Simulation summary

r2SCAN+rVV10 run on tetragonal FrNaCdSe2 (I-4m2) finished: electric field gradient V_zz at Fr = 1.02 ×10²¹ V/m², quadrupole asymmetry parameter for francium = 0.00, electric field gradient V_zz at Na = 0.007 ×10²¹ V/m², quadrupole asymmetry parameter for sodium = 0.00, absolute value of the nuclear quadrupole coupling constant of sodium = 0.018 MHz, Na NQR frequency ν_NQR (highest line) = 0.009 MHz
r2SCAN+rVV10 run on monoclinic CsRbVSe3 (C2/m) finished: electric field gradient V_zz at Cs = 2.69 ×10²¹ V/m², quadrupole asymmetry parameter for cesium = 0.55, absolute value of the nuclear quadrupole coupling constant of cesium = 0.223 MHz, Cs NQR frequency ν_NQR (highest line) = 0.046 MHz, electric field gradient V_zz at Rb = -2.10 ×10²¹ V/m², quadrupole asymmetry parameter for rubidium = 0.82
r2SCAN run on tetragonal SrSnS2F (P4/nmm) finished: electric field gradient V_zz at Sr = 1.51 ×10²¹ V/m², quadrupole asymmetry parameter for strontium = 0.00, absolute value of the nuclear quadrupole coupling constant of strontium = 11.1 MHz, Sr NQR frequency ν_NQR (highest line) = 1.85 MHz, electric field gradient V_zz at Sn = -19.3 ×10²¹ V/m², quadrupole asymmetry parameter for tin = 0.00
r2SCAN run on MnGeN2 (Pna21) finished: electric field gradient V_zz at Mn = 1.99 ×10²¹ V/m², quadrupole asymmetry parameter for manganese = 0.88, absolute value of the nuclear quadrupole coupling constant of manganese = 15.9 MHz, Mn NQR frequency ν_NQR (highest line) = 4.29 MHz, electric field gradient V_zz at Ge = -0.79 ×10²¹ V/m², quadrupole asymmetry parameter for germanium = 0.83
r2SCAN run on hexagonal Ni2ZrSb (P63/mmc) finished: electric field gradient V_zz at Ni = -2.65 ×10²¹ V/m², quadrupole asymmetry parameter for nickel = 0.00, absolute value of the nuclear quadrupole coupling constant of nickel = 10.4 MHz, Ni NQR frequency ν_NQR (highest line) = 5.19 MHz, electric field gradient V_zz at Zr = -2.05 ×10²¹ V/m², quadrupole asymmetry parameter for zirconium = 0.00
r2SCAN+rVV10 run on monoclinic Rb3Na2US6 (C2/m) finished: electric field gradient V_zz at Na = 0.41 ×10²¹ V/m², quadrupole asymmetry parameter for sodium = 0.57, absolute value of the nuclear quadrupole coupling constant of sodium = 1.02 MHz, Na NQR frequency ν_NQR (highest line) = 0.537 MHz
r2SCAN run on orthorhombic Ta2Co3Ir3 (Pmmm) finished: electric field gradient V_zz at Ta = 5.01 ×10²¹ V/m², quadrupole asymmetry parameter for tantalum = 0.94, absolute value of the nuclear quadrupole coupling constant of tantalum = 384 MHz, Ta NQR frequency ν_NQR (highest line) = 74.5 MHz
r2SCAN run on trigonal Sc2ZrN3 (P-3m1) finished: electric field gradient V_zz at Sc = 0.20 ×10²¹ V/m², quadrupole asymmetry parameter for scandium = 0.00, absolute value of the nuclear quadrupole coupling constant of scandium = 1.08 MHz, Sc NQR frequency ν_NQR (highest line) = 0.232 MHz, electric field gradient V_zz at Zr = -0.76 ×10²¹ V/m², quadrupole asymmetry parameter for zirconium = 0.00
r2SCAN run on monoclinic Sr5SiO4Br6 (C2/c) finished: electric field gradient V_zz at Si = -1.44 ×10²¹ V/m², quadrupole asymmetry parameter for silicon = 0.02
r2SCAN+U+rVV10 run on monoclinic RbAgCoBr4 (P21/m) finished: electric field gradient V_zz at Rb = -1.26 ×10²¹ V/m², quadrupole asymmetry parameter for rubidium = 0.28, absolute value of the nuclear quadrupole coupling constant of rubidium = 4.07 MHz, Rb NQR frequency ν_NQR (highest line) = 2.06 MHz, electric field gradient V_zz at Ag = -4.15 ×10²¹ V/m², quadrupole asymmetry parameter for silver = 0.90
r2SCAN run on La3PdGe2 (Pnma) finished: electric field gradient V_zz at Pd = 20.4 ×10²¹ V/m², quadrupole asymmetry parameter for palladium = 0.19, absolute value of the nuclear quadrupole coupling constant of palladium = 326 MHz, Pd NQR frequency ν_NQR (highest line) = 97.1 MHz
r2SCAN run on hexagonal TiTaGeC (P63mc) finished: electric field gradient V_zz at Ti = 1.24 ×10²¹ V/m², quadrupole asymmetry parameter for titanium = 0.00, absolute value of the nuclear quadrupole coupling constant of titanium = 7.42 MHz, Ti NQR frequency ν_NQR (highest line) = 1.59 MHz, electric field gradient V_zz at Ta = 2.82 ×10²¹ V/m², quadrupole asymmetry parameter for tantalum = 0.00
r2SCAN run on orthorhombic CaYCuAu (Amm2) finished: electric field gradient V_zz at Cu = -2.97 ×10²¹ V/m², quadrupole asymmetry parameter for copper = 0.52, absolute value of the nuclear quadrupole coupling constant of copper = 15.8 MHz, Cu NQR frequency ν_NQR (highest line) = 8.24 MHz
r2SCAN run on tetragonal Sc2IrAgC (P4/mmm) finished: electric field gradient V_zz at C = -2.75 ×10²¹ V/m², quadrupole asymmetry parameter for carbon = 0.00
r2SCAN run on rhombohedral ordered ZrAs0.25P0.75 (R-3m) finished: electric field gradient V_zz at As = -0.35 ×10²¹ V/m², quadrupole asymmetry parameter for arsenic = 0.00, absolute value of the nuclear quadrupole coupling constant of arsenic = 2.63 MHz, As NQR frequency ν_NQR (highest line) = 1.32 MHz
r2SCAN run on orthorhombic YSn4 (Imma) finished: electric field gradient V_zz at Y = 3.59 ×10²¹ V/m², quadrupole asymmetry parameter for yttrium = 0.85
r2SCAN run on YbFeGe (C2/m) finished: electric field gradient V_zz at Fe = 4.54 ×10²¹ V/m², quadrupole asymmetry parameter for iron = 0.66, electric field gradient V_zz at Ge = 9.54 ×10²¹ V/m², quadrupole asymmetry parameter for germanium = 0.17, absolute value of the nuclear quadrupole coupling constant of germanium = 45.2 MHz, Ge NQR frequency ν_NQR (highest line) = 7.51 MHz
r2SCAN run on MnPd14Sn (P4/mmm) finished: electric field gradient V_zz at Mn = -0.67 ×10²¹ V/m², quadrupole asymmetry parameter for manganese = 0.00, absolute value of the nuclear quadrupole coupling constant of manganese = 5.36 MHz, Mn NQR frequency ν_NQR (highest line) = 1.61 MHz, electric field gradient V_zz at Sn = -1.87 ×10²¹ V/m², quadrupole asymmetry parameter for tin = 0.00
r2SCAN+rVV10 run on Ca2SnBi (P4/mmm) finished: electric field gradient V_zz at Ca = 1.14 ×10²¹ V/m², quadrupole asymmetry parameter for calcium = 0.51, absolute value of the nuclear quadrupole coupling constant of calcium = 1.13 MHz, Ca NQR frequency ν_NQR (highest line) = 0.235 MHz, electric field gradient V_zz at Sn = -26.3 ×10²¹ V/m², quadrupole asymmetry parameter for tin = 0.00
r2SCAN run on trigonal CuAsSe (P-3m1) finished: electric field gradient V_zz at Cu = 4.28 ×10²¹ V/m², quadrupole asymmetry parameter for copper = 0.00, absolute value of the nuclear quadrupole coupling constant of copper = 22.8 MHz, Cu NQR frequency ν_NQR (highest line) = 11.4 MHz, electric field gradient V_zz at As = -16.7 ×10²¹ V/m², quadrupole asymmetry parameter for arsenic = 0.00
r2SCAN run on orthorhombic TlNbWO6 (Imma) finished: electric field gradient V_zz at Tl = -7.53 ×10²¹ V/m², quadrupole asymmetry parameter for thallium = 0.32, electric field gradient V_zz at Nb = 3.47 ×10²¹ V/m², quadrupole asymmetry parameter for niobium = 0.90, absolute value of the nuclear quadrupole coupling constant of niobium = 26.9 MHz, Nb NQR frequency ν_NQR (highest line) = 4.16 MHz
r2SCAN run on rhombohedral ErOF finished: electric field gradient V_zz at O = -0.56 ×10²¹ V/m², quadrupole asymmetry parameter for oxygen = 0.00, absolute value of the nuclear quadrupole coupling constant of oxygen = 0.345 MHz, O NQR frequency ν_NQR (highest line) = 0.104 MHz, electric field gradient V_zz at F = 1.11 ×10²¹ V/m², quadrupole asymmetry parameter for fluorine = 0.00
r2SCAN run on orthorhombic CsPdH2 (Cmcm) finished: electric field gradient V_zz at Cs = 7.26 ×10²¹ V/m², quadrupole asymmetry parameter for cesium = 0.89, absolute value of the nuclear quadrupole coupling constant of cesium = 0.602 MHz, Cs NQR frequency ν_NQR (highest line) = 0.118 MHz, electric field gradient V_zz at Pd = 18.0 ×10²¹ V/m², quadrupole asymmetry parameter for palladium = 0.67
r2SCAN+rVV10 run on orthorhombic CH7NO (Pbca) finished: electric field gradient V_zz at C = 3.62 ×10²¹ V/m², quadrupole asymmetry parameter for carbon = 0.01, electric field gradient V_zz at O = 15.7 ×10²¹ V/m², quadrupole asymmetry parameter for oxygen = 0.88, absolute value of the nuclear quadrupole coupling constant of oxygen = 9.69 MHz, O NQR frequency ν_NQR (highest line) = 2.62 MHz
r2SCAN run on NaTbGeO4 (Pnma) finished: electric field gradient V_zz at Na = 1.24 ×10²¹ V/m², quadrupole asymmetry parameter for sodium = 0.31, absolute value of the nuclear quadrupole coupling constant of sodium = 3.11 MHz, Na NQR frequency ν_NQR (highest line) = 1.58 MHz, electric field gradient V_zz at Ge = 6.14 ×10²¹ V/m², quadrupole asymmetry parameter for germanium = 0.98
r2SCAN run on trigonal KSiBO4 (P31c) finished: electric field gradient V_zz at B = 0.166 ×10²¹ V/m², quadrupole asymmetry parameter for boron = 0.00, absolute value of the nuclear quadrupole coupling constant of boron = 0.163 MHz, B NQR frequency ν_NQR (highest line) = 0.082 MHz
r2SCAN run on tetragonal MgMn2AuN (P4/mmm) finished: electric field gradient V_zz at Mg = -2.12 ×10²¹ V/m², quadrupole asymmetry parameter for magnesium = 0.00, absolute value of the nuclear quadrupole coupling constant of magnesium = 10.2 MHz, Mg NQR frequency ν_NQR (highest line) = 3.06 MHz, electric field gradient V_zz at Mn = -9.21 ×10²¹ V/m², quadrupole asymmetry parameter for manganese = 0.24
r2SCAN run on hexagonal Th7Ru3 (P63mc) finished: electric field gradient V_zz at Ru = 9.79 ×10²¹ V/m², quadrupole asymmetry parameter for ruthenium = 0.95, absolute value of the nuclear quadrupole coupling constant of ruthenium = 109 MHz, Ru NQR frequency ν_NQR (highest line) = 29.0 MHz
r2SCAN+rVV10 run on tetragonal Pb9TiO11 (P4) finished: electric field gradient V_zz at Ti = 4.95 ×10²¹ V/m², quadrupole asymmetry parameter for titanium = 0.00, absolute value of the nuclear quadrupole coupling constant of titanium = 29.5 MHz, Ti NQR frequency ν_NQR (highest line) = 6.33 MHz
r2SCAN run on triclinic Cd3O2(SO4) (P-1) finished: electric field gradient V_zz at S = 0.54 ×10²¹ V/m², quadrupole asymmetry parameter for sulfur = 0.93, absolute value of the nuclear quadrupole coupling constant of sulfur = 0.902 MHz, S NQR frequency ν_NQR (highest line) = 0.512 MHz
r2SCAN+rVV10 run on cubic MnSb3 (Im-3) finished: electric field gradient V_zz at Mn = 0.82 ×10²¹ V/m², quadrupole asymmetry parameter for manganese = 0.37, absolute value of the nuclear quadrupole coupling constant of manganese = 6.51 MHz, Mn NQR frequency ν_NQR (highest line) = 1.90 MHz, electric field gradient V_zz at Sb = -21.5 ×10²¹ V/m², quadrupole asymmetry parameter for antimony = 0.70
r2SCAN+rVV10 run on rhombohedral Fr5CuSb2 (R-3m) finished: electric field gradient V_zz at Cu = -8.07 ×10²¹ V/m², quadrupole asymmetry parameter for copper = 0.00, absolute value of the nuclear quadrupole coupling constant of copper = 42.9 MHz, Cu NQR frequency ν_NQR (highest line) = 21.5 MHz, electric field gradient V_zz at Sb = 0.133 ×10²¹ V/m², quadrupole asymmetry parameter for antimony = 0.00